Relaxed structures from a DFT study of the reaction O-H* + Ti(OtBu)4 → O-Ti(OtBu)3* + tBuOH (first ligand exchange) on hydroxylated anatase TiO2(001), with 4.7 terminal OH per nm²

They can include metastable forms and reference structures, such as a clean host or a free molecule. Learned potentials proposed many of the starting structures, and made any amorphous part.

A molecule (C16H36O4Ti), relaxed in r2SCAN+rVV10:
57
C16H36O4Ti
Ti 0.139 -0.256 0.397
C -2.477 1.152 -1.974
C -2.338 1.396 -0.475
C -2.516 2.875 -0.149
C -3.327 0.54 0.309
O -1.019 1.033 -0.089
H -1.746 1.748 -2.522
H -2.306 0.097 -2.199
H -3.476 1.424 -2.321
H -2.389 3.044 0.921
H -1.773 3.47 -0.683
H -3.511 3.218 -0.439
H -3.156 -0.517 0.1
H -4.356 0.791 0.041
H -3.197 0.704 1.381
C 2.058 2.052 -1.618
C 2.209 0.54 -1.759
C 3.679 0.138 -1.772
C 1.499 0.045 -3.015
O 1.611 -0.083 -0.63
H 2.568 2.4 -0.719
H 2.487 2.565 -2.481
H 1.002 2.316 -1.541
H 4.165 0.466 -0.852
H 4.197 0.589 -2.621
H 3.771 -0.947 -1.842
H 1.935 0.492 -3.911
H 1.586 -1.04 -3.094
H 0.44 0.308 -2.976
C -1.272 -2.888 -1.883
C -0.623 -3.117 -0.522
C 0.813 -3.607 -0.681
C -1.443 -4.096 0.311
O -0.605 -1.881 0.179
H -1.317 -3.817 -2.454
H -2.288 -2.51 -1.756
H -0.697 -2.157 -2.456
H 1.272 -3.744 0.3
H 1.401 -2.874 -1.235
H 0.841 -4.558 -1.215
H -0.991 -4.218 1.296
H -2.458 -3.719 0.442
H -1.492 -5.071 -0.176
C 1.607 2.096 2.329
C 0.856 0.989 3.064
C -0.46 1.516 3.628
C 1.721 0.392 4.168
O 0.556 -0.059 2.152
H 2.52 1.697 1.884
H 0.984 2.51 1.532
H 1.875 2.906 3.01
H -0.285 2.316 4.35
H -1.004 0.71 4.123
H -1.079 1.907 2.818
H 1.974 1.147 4.915
H 2.645 -0.006 3.746
H 1.189 -0.423 4.66

A slab (C16H48O82Ti37), relaxed in r2SCAN+rVV10 with the first 63 atoms held:
183
Lattice="11.3252 0 0 0 11.3252 0 0 0 32.5" pbc="T T F"
H 8.209 0.358 6
H 1.219 0.565 6.51
H 5.074 3.08 6.616
O 7.602 0.597 6.709
H 11.316 2.146 6.725
O 0.296 0.587 6.818
O 3.492 0.589 6.821
H 3.692 1.567 6.768
H 7.426 2.144 6.76
O 11.254 3.138 6.787
O 4.137 3.077 6.883
O 7.269 3.125 6.881
O 0.017 5.879 7.621
O 3.733 5.895 7.627
O 7.56 5.909 7.598
O 11.28 9.149 7.622
O 3.805 9.166 7.598
O 7.571 9.197 7.658
Ti 11.31 4.165 8.206
Ti 3.755 10.856 8.22
Ti 7.536 10.867 8.233
Ti 3.772 4.221 8.28
Ti 7.527 4.213 8.252
Ti 11.322 10.812 8.269
Ti -0.001 7.499 8.414
Ti 3.772 7.538 8.405
Ti 7.549 7.511 8.417
O 5.666 11.151 8.643
O 1.909 3.917 8.657
O 9.411 4.004 8.693
O 9.453 11.131 8.65
O 5.644 4.198 8.778
O 5.663 7.532 8.775
O 9.434 7.519 8.785
O 1.884 7.566 8.78
O 1.871 10.9 8.752
O 3.765 3.738 10.233
O 7.541 3.722 10.218
O 11.323 3.737 10.187
O 7.551 11.246 10.197
O 11.315 11.25 10.237
O 3.781 11.277 10.204
O 3.774 7.502 10.328
O 7.546 7.479 10.333
O 11.324 7.494 10.337
Ti 1.874 3.714 10.639
Ti 9.431 3.734 10.633
Ti 5.655 11.305 10.639
Ti 9.438 11.298 10.65
Ti 5.659 3.75 10.664
Ti 1.887 7.501 10.727
Ti 5.658 7.518 10.728
Ti 9.437 7.509 10.728
Ti 1.89 11.271 10.658
O 1.876 1.839 11.058
O 5.665 1.846 11.06
O 9.434 1.844 11.06
O 1.883 5.615 11.093
O 5.657 5.631 11.125
O 9.435 5.617 11.103
O 1.894 9.389 11.119
O 5.66 9.404 11.093
O 9.427 9.398 11.096
O 5.64 11.283 12.593
O 9.461 11.297 12.637
O 1.873 3.723 12.672
O 5.665 3.723 12.695
O 9.434 3.726 12.678
O 1.889 7.509 12.677
O 5.671 7.52 12.7
O 9.419 7.511 12.688
O 1.877 11.296 12.661
Ti 1.887 9.412 13.04
Ti 5.664 9.408 13.031
Ti 9.432 9.416 13.029
Ti 5.654 1.823 13.068
Ti 1.868 1.861 13.118
Ti 9.453 1.866 13.097
Ti 1.882 5.607 13.1
Ti 5.671 5.586 13.124
Ti 9.425 5.6 13.124
O 3.774 9.419 13.433
O 7.549 9.444 13.429
O 11.323 9.377 13.427
O 7.557 1.817 13.49
O 3.759 1.855 13.528
O 3.78 5.633 13.528
O 11.32 5.602 13.539
O 11.321 1.834 13.571
O 7.538 5.62 13.572
O 5.667 1.335 14.929
O 1.896 5.961 15.014
O 1.882 9.411 14.992
O 9.438 9.429 14.978
O 5.664 9.464 14.982
O 1.889 1.704 15.113
O 9.415 1.688 15.086
O 5.636 5.783 15.119
O 9.442 5.855 15.067
Ti 3.777 9.431 15.349
Ti 11.321 9.383 15.338
Ti 7.539 1.386 15.436
Ti 7.549 9.427 15.356
Ti 3.797 1.413 15.481
Ti 0.002 6.046 15.506
Ti 3.777 6.097 15.483
Ti 11.313 1.431 15.582
Ti 7.554 6.072 15.566
O 3.798 7.773 16.113
O 7.533 7.787 16.125
O 11.311 7.756 16.115
O 0.005 11.073 16.107
O 3.739 11.058 16.15
O 7.595 11.062 16.164
O 7.099 2.608 16.723
O 4.205 2.542 16.81
H 6.134 2.625 16.914
H 3.929 3.502 16.916
O 0.16 4.971 16.909
O 3.485 4.988 16.94
H 7.518 4.125 17.038
O 7.614 5.114 17.041
O 11.229 2.385 17.127
H 11.324 4 17.067
H 2.565 4.991 17.25
H 2.014 0.735 17.848
H 10.008 9.905 17.99
H 11.301 2.032 18.058
H 9.318 8.267 18.099
H 1.867 3.229 18.345
H 6.892 0.862 18.527
H 0.961 8.913 18.575
C 9.555 9.171 18.663
H 3.473 0.674 18.837
H 8.429 3.006 18.809
H 0.294 7.291 18.807
C 2.385 0.599 18.863
H 8.627 9.602 19.047
H 2.106 10.921 19.194
C 0.485 8.246 19.298
C 2.16 3.056 19.381
H 5.676 1.671 19.533
H 3.238 3.204 19.458
C 6.567 1.038 19.552
O 0.343 1.533 19.698
C 1.783 1.638 19.796
C 8.03 3.088 19.819
H 7.154 3.74 19.794
C 10.511 8.857 19.808
H 6.303 0.078 20.001
H 1.651 3.785 20.015
H 1.176 8.088 20.129
O 8.847 0.896 20.204
C 7.679 1.705 20.354
H 9.597 6.979 20.365
H 8.79 3.551 20.454
O 10.847 10.079 20.471
Ti 10.501 0.492 20.731
C 9.847 7.937 20.826
C 2.238 1.376 21.226
H 8.927 8.39 21.202
H 3.323 1.486 21.291
H 1.988 0.357 21.529
H 10.518 7.754 21.667
C 7.305 1.772 21.829
H 1.769 2.073 21.922
H 6.433 2.415 21.966
H 7.064 0.776 22.204
H 8.133 2.177 22.414
O 10.679 0.848 22.484
H 9.519 9.906 23.226
H 0.725 10.031 23.184
C 10.713 0.286 23.795
H 8.579 11.279 23.841
H 1.546 0.129 23.854
C 9.498 10.706 23.968
C 0.674 10.806 23.951
H 9.758 2.025 24.646
H 0.202 2.108 24.619
C 10.674 1.447 24.781
H 0.707 10.329 24.932
H 9.492 10.255 24.962
H 10.707 1.081 25.809

A slab (C16H48O82Ti37), relaxed in r2SCAN+rVV10 with the first 63 atoms held:
183
Lattice="11.3252 0 0 0 11.3252 0 0 0 32.5" pbc="T T F"
H 8.209 0.358 6
H 1.219 0.565 6.51
H 5.074 3.08 6.616
O 7.602 0.597 6.709
H 11.316 2.146 6.725
O 0.296 0.587 6.818
O 3.492 0.589 6.821
H 3.692 1.567 6.768
H 7.426 2.144 6.76
O 11.254 3.138 6.787
O 4.137 3.077 6.883
O 7.269 3.125 6.881
O 0.017 5.879 7.621
O 3.733 5.895 7.627
O 7.56 5.909 7.598
O 11.28 9.149 7.622
O 3.805 9.166 7.598
O 7.571 9.197 7.658
Ti 11.31 4.165 8.206
Ti 3.755 10.856 8.22
Ti 7.536 10.867 8.233
Ti 3.772 4.221 8.28
Ti 7.527 4.213 8.252
Ti 11.322 10.812 8.269
Ti -0.001 7.499 8.414
Ti 3.772 7.538 8.405
Ti 7.549 7.511 8.417
O 5.666 11.151 8.643
O 1.909 3.917 8.657
O 9.411 4.004 8.693
O 9.453 11.131 8.65
O 5.644 4.198 8.778
O 5.663 7.532 8.775
O 9.434 7.519 8.785
O 1.884 7.566 8.78
O 1.871 10.9 8.752
O 3.765 3.738 10.233
O 7.541 3.722 10.218
O 11.323 3.737 10.187
O 7.551 11.246 10.197
O 11.315 11.25 10.237
O 3.781 11.277 10.204
O 3.774 7.502 10.328
O 7.546 7.479 10.333
O 11.324 7.494 10.337
Ti 1.874 3.714 10.639
Ti 9.431 3.734 10.633
Ti 5.655 11.305 10.639
Ti 9.438 11.298 10.65
Ti 5.659 3.75 10.664
Ti 1.887 7.501 10.727
Ti 5.658 7.518 10.728
Ti 9.437 7.509 10.728
Ti 1.89 11.271 10.658
O 1.876 1.839 11.058
O 5.665 1.846 11.06
O 9.434 1.844 11.06
O 1.883 5.615 11.093
O 5.657 5.631 11.125
O 9.435 5.617 11.103
O 1.894 9.389 11.119
O 5.66 9.404 11.093
O 9.427 9.398 11.096
O 5.652 11.285 12.6
O 9.448 11.296 12.64
O 1.868 3.722 12.673
O 5.661 3.723 12.694
O 9.435 3.727 12.678
O 1.887 7.51 12.674
O 5.656 7.518 12.697
O 9.428 7.508 12.686
O 1.872 11.295 12.66
Ti 1.884 9.413 13.04
Ti 5.658 9.408 13.029
Ti 9.436 9.415 13.028
Ti 5.655 1.827 13.075
Ti 1.869 1.86 13.118
Ti 9.447 1.867 13.1
Ti 1.878 5.608 13.097
Ti 5.664 5.588 13.12
Ti 9.429 5.602 13.124
O 3.77 9.422 13.433
O 7.547 9.41 13.421
O 11.322 9.373 13.431
O 3.759 1.845 13.528
O 7.556 1.825 13.501
O 3.773 5.622 13.526
O 11.319 5.601 13.545
O 11.316 1.828 13.568
O 7.537 5.62 13.57
O 5.668 1.392 14.949
O 1.893 6 15.006
O 1.881 9.407 14.994
O 9.437 9.414 14.976
O 5.661 9.459 14.979
O 1.887 1.708 15.108
O 9.413 1.705 15.093
O 5.628 5.796 15.106
O 9.443 5.865 15.07
Ti 7.546 9.399 15.34
Ti 11.319 9.382 15.348
Ti 3.772 9.432 15.351
Ti 3.793 1.417 15.492
Ti 7.541 1.392 15.458
Ti 0.003 6.061 15.513
Ti 3.77 6.105 15.478
Ti 11.314 1.434 15.573
Ti 7.548 6.059 15.551
O 3.803 7.779 16.12
O 7.523 7.771 16.134
O 0.004 11.076 16.098
O 7.591 11.054 16.114
O 11.31 7.767 16.151
O 3.739 11.061 16.154
O 7.125 2.519 16.85
O 4.161 2.517 16.851
H 3.92 3.487 16.934
O 0.193 4.96 16.885
O 3.471 4.982 16.918
H 6.164 2.534 17.045
H 0.036 3.985 17.04
H 7.49 4.062 17.029
O 7.574 5.054 16.991
O 11.246 2.394 17.116
H 2.545 4.978 17.213
H 9.364 10.201 17.661
H 2.024 0.652 17.991
H 0.005 2.047 18.05
H 1.929 3.184 18.303
H 9.158 8.543 18.279
C 9.48 9.556 18.532
H 7.006 10.803 18.484
H 9.536 4.079 18.73
H 10.54 9.528 18.798
C 2.353 0.586 19.029
H 3.443 0.645 19.038
H 6.806 9.16 19.127
H 7.371 2.868 19.309
H 8.92 5.637 19.265
C 2.172 3.078 19.36
C 7.176 10.164 19.351
H 2.045 10.939 19.421
H 3.249 3.206 19.475
C 9.411 4.723 19.602
O 0.305 1.617 19.69
C 8.663 10.121 19.689
H 6.665 4.433 19.751
O 9.092 0.141 19.892
C 1.737 1.705 19.858
H 1.657 3.861 19.921
H 10.399 4.972 19.994
C 7.229 3.576 20.127
H 6.612 10.563 20.196
C 8.584 4.018 20.668
Ti 10.139 1.307 20.761
H 8.609 8.274 20.804
H 6.651 3.086 20.914
C 8.907 9.313 20.957
O 9.297 2.851 21.071
H 9.964 9.335 21.229
C 2.109 1.549 21.326
H 3.193 1.61 21.437
H 1.77 0.589 21.717
H 7.856 5.797 21.656
H 8.329 9.722 21.788
H 1.657 2.344 21.922
C 8.421 4.896 21.903
H 9.397 5.193 22.291
O 10.575 0.616 22.356
H 7.884 4.355 22.685
H 8.445 1.748 23.462
H 8.291 11.309 23.557
C 10.316 0.714 23.757
H 10.701 2.835 23.773
C 8.811 0.852 23.966
H 10.329 9.892 23.981
H 0.796 1.838 24.147
H 0.586 10.656 24.207
C 11.045 1.94 24.295
C 10.842 10.76 24.398
H 8.577 0.926 25.03
H 10.852 2.063 25.362
H 10.68 10.776 25.477

A slab (C16H48O82Ti37), relaxed in r2SCAN+rVV10 with the first 63 atoms held:
183
Lattice="11.3252 0 0 0 11.3252 0 0 0 32.5" pbc="T T F"
H 8.209 0.358 6
H 1.219 0.565 6.51
H 5.074 3.08 6.616
O 7.602 0.597 6.709
H 11.316 2.146 6.725
O 0.296 0.587 6.818
O 3.492 0.589 6.821
H 3.692 1.567 6.768
H 7.426 2.144 6.76
O 11.254 3.138 6.787
O 4.137 3.077 6.883
O 7.269 3.125 6.881
O 0.017 5.879 7.621
O 3.733 5.895 7.627
O 7.56 5.909 7.598
O 11.28 9.149 7.622
O 3.805 9.166 7.598
O 7.571 9.197 7.658
Ti 11.31 4.165 8.206
Ti 3.755 10.856 8.22
Ti 7.536 10.867 8.233
Ti 3.772 4.221 8.28
Ti 7.527 4.213 8.252
Ti 11.322 10.812 8.269
Ti -0.001 7.499 8.414
Ti 3.772 7.538 8.405
Ti 7.549 7.511 8.417
O 5.666 11.151 8.643
O 1.909 3.917 8.657
O 9.411 4.004 8.693
O 9.453 11.131 8.65
O 5.644 4.198 8.778
O 5.663 7.532 8.775
O 9.434 7.519 8.785
O 1.884 7.566 8.78
O 1.871 10.9 8.752
O 3.765 3.738 10.233
O 7.541 3.722 10.218
O 11.323 3.737 10.187
O 7.551 11.246 10.197
O 11.315 11.25 10.237
O 3.781 11.277 10.204
O 3.774 7.502 10.328
O 7.546 7.479 10.333
O 11.324 7.494 10.337
Ti 1.874 3.714 10.639
Ti 9.431 3.734 10.633
Ti 5.655 11.305 10.639
Ti 9.438 11.298 10.65
Ti 5.659 3.75 10.664
Ti 1.887 7.501 10.727
Ti 5.658 7.518 10.728
Ti 9.437 7.509 10.728
Ti 1.89 11.271 10.658
O 1.876 1.839 11.058
O 5.665 1.846 11.06
O 9.434 1.844 11.06
O 1.883 5.615 11.093
O 5.657 5.631 11.125
O 9.435 5.617 11.103
O 1.894 9.389 11.119
O 5.66 9.404 11.093
O 9.427 9.398 11.096
O 5.654 11.283 12.595
O 9.452 11.298 12.64
O 1.871 3.722 12.673
O 5.665 3.721 12.694
O 9.432 3.725 12.681
O 1.894 7.51 12.673
O 5.657 7.518 12.699
O 9.418 7.511 12.684
O 1.869 11.294 12.658
Ti 1.884 9.412 13.04
Ti 5.658 9.408 13.031
Ti 9.431 9.415 13.03
Ti 5.66 1.824 13.071
Ti 1.872 1.859 13.112
Ti 9.448 1.865 13.107
Ti 1.881 5.609 13.097
Ti 5.665 5.587 13.123
Ti 9.421 5.601 13.119
O 3.77 9.427 13.437
O 7.545 9.421 13.426
O 11.321 9.37 13.43
O 3.765 1.844 13.519
O 7.559 1.823 13.511
O 3.776 5.618 13.532
O 11.318 5.607 13.528
O 11.318 1.835 13.575
O 7.532 5.615 13.572
O 5.669 1.346 14.939
O 1.894 6.012 15.001
O 1.881 9.41 14.993
O 9.435 9.428 14.979
O 5.658 9.459 14.983
O 1.895 1.687 15.093
O 9.415 1.689 15.106
O 5.63 5.793 15.118
O 9.437 5.898 15.05
Ti 11.32 9.395 15.347
Ti 3.772 9.429 15.358
Ti 7.545 9.407 15.35
Ti 3.795 1.399 15.477
Ti 7.536 1.379 15.463
Ti 3.768 6.099 15.482
Ti 11.321 6.086 15.484
Ti 0.004 1.441 15.574
Ti 7.551 6.065 15.561
O 3.798 7.772 16.126
O 7.527 7.78 16.14
O 0.002 11.08 16.116
O 11.306 7.786 16.157
O 7.587 11.046 16.154
O 3.729 11.051 16.172
O 4.171 2.532 16.801
O 7.091 2.54 16.819
O 0.153 4.98 16.838
H 3.905 3.499 16.889
O 3.467 4.963 16.918
H 6.122 2.579 16.976
H 0.065 3.988 16.982
H 7.516 4.075 17.033
O 7.623 5.064 17.004
O 0.002 2.451 17.08
H 2.557 4.969 17.258
H 11.096 2.267 18.041
H 10.054 0.113 18.144
H 1.505 6.658 18.137
H 8.782 1.356 18.176
H 2.552 1.31 18.551
C 9.274 0.572 18.752
H 10.45 6.224 18.794
H 4.023 0.401 18.897
H 8.528 11.133 18.98
C 1.798 6.839 19.17
C 3.1 0.783 19.334
H 3.749 3.485 19.301
H 2.812 6.468 19.331
H 1.795 7.92 19.33
O 10.793 2.189 19.66
H 5.211 2.563 19.678
H 2.497 11.264 19.676
C 10.707 6.544 19.803
H 10.577 7.626 19.872
C 9.849 1.153 20.032
O 0.953 4.743 19.964
C 4.252 2.904 20.075
C 0.823 6.164 20.127
H 0.061 10.976 20.203
H 8.236 2.563 20.271
C 3.391 1.721 20.499
H 10.023 6.066 20.509
C 10.589 0.075 20.815
Ti 0.637 3.161 20.757
C 8.735 1.789 20.857
H 4.44 3.557 20.931
O 2.143 2.226 20.969
H 7.996 1.034 21.136
H 9.904 10.598 21.099
H 4.996 0.545 21.341
C 1.167 6.524 21.567
H 11.032 0.484 21.725
C 4.038 0.964 21.653
H 1.094 7.604 21.715
H 9.133 2.242 21.766
H 2.186 6.209 21.803
H 3.391 0.148 21.978
H 0.476 6.032 22.253
O 11.257 3.387 22.39
H 4.211 1.633 22.498
H 2.252 3.189 23.633
H 0.723 1.203 23.71
C 0.104 3.269 23.803
H 10.295 1.427 23.878
H 1.612 4.818 23.919
H 10.451 5.163 24.149
C 11.271 1.802 24.188
C 1.498 3.764 24.174
H 9.359 3.77 24.156
C 10.348 4.122 24.456
H 1.671 3.646 25.245
H 0.034 1.682 25.27
H 10.422 4.07 25.544

A slab (C16H48O82Ti37), relaxed in r2SCAN+rVV10 with the first 63 atoms held:
183
Lattice="11.3252 0 0 0 11.3252 0 0 0 32.5" pbc="T T F"
H 8.209 0.358 6
H 1.219 0.565 6.51
H 5.074 3.08 6.616
O 7.602 0.597 6.709
H 11.316 2.146 6.725
O 0.296 0.587 6.818
O 3.492 0.589 6.821
H 3.692 1.567 6.768
H 7.426 2.144 6.76
O 11.254 3.138 6.788
O 4.137 3.077 6.883
O 7.269 3.125 6.881
O 0.017 5.879 7.621
O 3.733 5.895 7.627
O 7.56 5.909 7.598
O 11.28 9.149 7.622
O 3.805 9.166 7.598
O 7.571 9.197 7.658
Ti 11.31 4.165 8.206
Ti 3.755 10.856 8.22
Ti 7.536 10.867 8.233
Ti 3.772 4.221 8.28
Ti 7.527 4.213 8.252
Ti 11.322 10.812 8.269
Ti -0.001 7.499 8.414
Ti 3.772 7.538 8.405
Ti 7.549 7.511 8.417
O 9.453 11.131 8.65
O 5.666 11.151 8.643
O 1.91 3.917 8.657
O 9.411 4.004 8.693
O 5.644 4.198 8.778
O 5.663 7.532 8.775
O 9.434 7.519 8.785
O 1.884 7.566 8.78
O 1.871 10.9 8.752
O 3.765 3.738 10.233
O 7.541 3.722 10.218
O 11.323 3.737 10.187
O 7.551 11.246 10.197
O 11.315 11.25 10.237
O 3.781 11.277 10.204
O 3.774 7.502 10.328
O 7.546 7.479 10.333
O 11.324 7.494 10.337
Ti 1.874 3.714 10.639
Ti 9.431 3.734 10.633
Ti 5.655 11.305 10.639
Ti 9.438 11.298 10.65
Ti 5.659 3.75 10.664
Ti 1.887 7.501 10.727
Ti 5.658 7.518 10.728
Ti 9.437 7.51 10.728
Ti 1.89 11.271 10.658
O 1.876 1.839 11.058
O 5.665 1.846 11.06
O 9.434 1.844 11.06
O 1.883 5.615 11.093
O 5.657 5.632 11.125
O 9.435 5.617 11.103
O 1.894 9.389 11.119
O 5.66 9.404 11.093
O 9.427 9.398 11.096
O 5.672 11.294 12.625
O 9.441 11.287 12.631
O 1.889 3.725 12.671
O 5.663 3.727 12.693
O 9.416 3.726 12.68
O 1.898 7.511 12.662
O 5.649 7.519 12.695
O 9.425 7.503 12.689
O 1.867 11.288 12.656
Ti 1.889 9.413 13.036
Ti 5.656 9.417 13.029
Ti 9.431 9.409 13.027
Ti 5.664 1.843 13.109
Ti 1.882 1.86 13.105
Ti 9.435 1.852 13.099
Ti 1.886 5.612 13.087
Ti 5.655 5.595 13.12
Ti 9.425 5.589 13.122
O 3.772 9.427 13.433
O 7.547 9.392 13.426
O 11.321 9.352 13.425
O 3.773 1.82 13.537
O 7.553 1.831 13.537
O 11.318 1.849 13.527
O 3.771 5.609 13.531
O 11.319 5.59 13.537
O 7.534 5.622 13.577
O 5.675 1.586 15.05
O 9.44 1.585 15.047
O 1.892 6.089 14.973
O 1.885 9.371 14.991
O 5.663 9.447 14.98
O 9.432 9.438 14.984
O 1.871 1.681 15.061
O 5.619 5.824 15.105
O 9.446 5.833 15.081
Ti 7.545 9.39 15.343
Ti 11.323 9.358 15.333
Ti 3.773 9.427 15.357
Ti 0.003 1.413 15.515
Ti 3.772 1.423 15.524
Ti 7.555 1.392 15.523
Ti 7.537 6.05 15.545
Ti 0.008 6.054 15.49
Ti 3.756 6.115 15.485
O 3.816 7.786 16.149
O 7.542 7.767 16.139
O 0.039 11.056 16.056
O 7.543 11.051 16.139
O 11.28 7.752 16.163
O 3.742 11.05 16.161
O 0.322 4.906 16.809
O 3.811 2.464 16.939
O 3.361 4.99 16.892
O 7.605 2.453 16.998
H 3.717 3.457 16.985
H 0.105 3.944 16.99
H 7.585 4.019 17.023
O 7.535 5.017 16.967
O 11.244 2.387 17.064
H 2.4 4.95 17.066
H 9.696 11.097 17.668
H 10.949 2.056 17.942
H 5.703 0.923 18.027
H 7.567 2.185 17.952
H 9.269 6.213 18.199
H 0.937 0.097 18.281
H 9.783 9.585 18.572
H 5.532 3.436 18.682
C 9.595 10.658 18.657
H 10.927 6.213 18.821
H 8.566 10.807 18.99
C 5.6 0.665 19.079
C 9.887 6.418 19.072
H 4.541 0.475 19.262
H 9.786 7.474 19.332
H 0.898 9.962 19.274
C 0.699 11.037 19.271
H 6.162 11.074 19.275
O 10.371 1.411 19.578
C 10.568 11.303 19.634
O 7.49 2.018 19.664
C 5.349 3.095 19.701
H 7.353 5.643 19.713
H 4.274 2.951 19.817
O 9.553 4.184 19.87
H 1.358 0.19 19.999
C 6.094 1.796 19.974
C 9.437 5.564 20.246
Ti 9.119 2.518 20.351
H 5.679 3.872 20.394
C 7.977 5.839 20.585
H 7.843 6.882 20.881
C 10.287 10.809 21.048
H 10.462 9.732 21.104
H 0.053 5.553 21.188
H 9.248 10.999 21.326
C 5.975 1.397 21.437
H 7.65 5.202 21.412
C 10.346 5.797 21.447
H 6.543 0.484 21.631
H 4.929 1.214 21.688
H 10.303 6.843 21.759
H 10.94 11.305 21.767
H 6.356 2.189 22.083
O 9.077 2.383 22.126
H 10.039 5.172 22.285
H 11.307 1.771 23.4
C 9.235 2.363 23.541
H 11.061 3.522 23.459
H 9.355 0.202 23.644
H 7.712 0.848 23.795
H 8.708 4.455 23.757
C 10.714 2.567 23.853
H 7.337 3.342 23.881
C 8.757 1.011 24.062
C 8.389 3.484 24.135
H 10.881 2.553 24.932
H 8.844 0.978 25.15
H 8.481 3.491 25.223

A slab (C12H38O81Ti37), relaxed in r2SCAN+rVV10 with the first 63 atoms held:
168
Lattice="11.3252 0 0 0 11.3252 0 0 0 32.5" pbc="T T F"
H 8.209 0.358 6
H 1.219 0.565 6.51
H 5.074 3.08 6.616
O 7.602 0.597 6.709
H 11.316 2.146 6.725
O 0.296 0.587 6.818
O 3.492 0.589 6.821
H 3.692 1.567 6.768
H 7.426 2.144 6.76
O 11.254 3.138 6.787
O 4.137 3.077 6.883
O 7.269 3.125 6.881
O 0.017 5.879 7.621
O 3.733 5.895 7.627
O 7.56 5.909 7.598
O 11.28 9.149 7.622
O 3.805 9.166 7.598
O 7.571 9.197 7.658
Ti 11.31 4.165 8.206
Ti 3.755 10.856 8.22
Ti 7.536 10.867 8.233
Ti 3.772 4.221 8.28
Ti 7.527 4.213 8.252
Ti 11.322 10.812 8.269
Ti -0.001 7.499 8.414
Ti 3.772 7.538 8.405
Ti 7.549 7.511 8.417
O 5.666 11.151 8.643
O 1.909 3.917 8.657
O 9.411 4.004 8.693
O 9.453 11.131 8.65
O 5.644 4.198 8.778
O 5.663 7.532 8.775
O 9.434 7.519 8.785
O 1.884 7.566 8.78
O 1.871 10.9 8.752
O 3.765 3.738 10.233
O 7.541 3.722 10.218
O 11.323 3.737 10.187
O 7.551 11.246 10.197
O 11.315 11.25 10.237
O 3.781 11.277 10.204
O 3.774 7.502 10.328
O 7.546 7.479 10.333
O 11.324 7.494 10.337
Ti 1.874 3.714 10.639
Ti 9.431 3.734 10.633
Ti 5.655 11.305 10.639
Ti 9.438 11.298 10.65
Ti 5.659 3.75 10.664
Ti 1.887 7.501 10.727
Ti 5.658 7.518 10.728
Ti 9.437 7.509 10.728
Ti 1.89 11.271 10.658
O 1.876 1.839 11.058
O 5.665 1.846 11.06
O 9.434 1.844 11.06
O 1.883 5.615 11.093
O 5.657 5.631 11.125
O 9.435 5.617 11.103
O 1.894 9.389 11.119
O 5.66 9.404 11.093
O 9.427 9.398 11.096
O 5.65 11.285 12.603
O 9.426 11.295 12.635
O 1.877 3.722 12.673
O 5.66 3.722 12.692
O 9.432 3.724 12.68
O 1.884 7.515 12.667
O 5.665 7.513 12.702
O 9.436 7.509 12.685
O 1.881 11.296 12.656
Ti 1.883 9.414 13.04
Ti 5.658 9.408 13.032
Ti 9.431 9.413 13.031
Ti 5.65 1.828 13.076
Ti 1.874 1.86 13.105
Ti 9.416 1.862 13.098
Ti 1.886 5.613 13.091
Ti 5.685 5.586 13.128
Ti 9.434 5.6 13.125
O 3.77 9.413 13.435
O 7.545 9.4 13.423
O 11.32 9.404 13.431
O 3.756 1.839 13.528
O 7.539 1.825 13.513
O 11.304 1.818 13.545
O 0.007 5.595 13.535
O 3.789 5.62 13.533
O 7.549 5.598 13.573
O 5.66 1.406 14.967
O 1.904 6.079 14.973
O 1.881 9.422 14.994
O 9.432 9.418 14.978
O 5.659 9.468 14.978
O 1.875 1.7 15.091
O 9.387 1.665 15.087
O 5.646 5.766 15.14
O 9.466 5.903 15.063
Ti 7.544 9.386 15.347
Ti 3.772 9.429 15.357
Ti 11.318 9.429 15.352
Ti 3.778 1.407 15.496
Ti 7.52 1.378 15.489
Ti 11.313 1.446 15.512
Ti 0.027 6.124 15.491
Ti 3.78 6.105 15.471
Ti 7.574 6.029 15.584
O 3.824 7.778 16.128
O 7.518 7.761 16.138
O 7.579 11.039 16.136
O 11.298 11.092 16.133
O 11.315 7.812 16.158
O 3.729 11.055 16.167
O 4.094 2.52 16.848
O 7.091 2.473 16.924
O 11.194 2.566 16.926
H 3.837 3.488 16.908
H 0.149 4.047 16.911
O 0.289 5.049 16.882
O 3.366 4.968 16.873
O 7.748 5.017 16.987
H 6.123 2.564 17.052
H 2.413 4.967 17.087
H 10.411 2.531 17.586
H 9.763 6.934 18.046
H 9.607 11.284 18.124
Ti 7.93 3.884 18.493
O 9.271 2.551 18.617
H 8.005 0.224 18.829
H 4.822 5.678 18.762
H 8.374 7.645 18.879
C 9.074 0.194 19.047
H 0.279 1.211 19.003
C 9.398 7.29 19.008
H 3.69 3.477 19.161
O 6.347 3.576 19.281
H 11.245 5.264 19.252
H 10.027 8.127 19.321
C 9.54 1.53 19.611
O 8.63 5.108 19.578
C 5.229 5.646 19.773
H 6.175 6.19 19.793
H 9.261 10.718 19.766
C 11.041 1.513 19.887
C 9.452 6.173 20.043
H 0.057 2.503 20.194
C 4.136 3.416 20.152
C 5.441 4.2 20.209
C 10.871 5.636 20.205
H 4.317 2.365 20.383
H 4.526 6.145 20.444
H 0.211 6.429 20.554
H 11.26 0.806 20.689
H 7.703 1.866 20.697
C 8.777 1.865 20.886
H 3.429 3.817 20.882
H 10.885 4.827 20.938
H 9.066 2.849 21.262
H 7.873 6.992 21.28
C 8.903 6.649 21.383
C 6.043 4.131 21.607
H 7.025 4.602 21.62
H 8.989 1.122 21.656
H 9.507 7.478 21.758
H 6.144 3.094 21.932
H 8.933 5.844 22.12
H 5.396 4.651 22.317
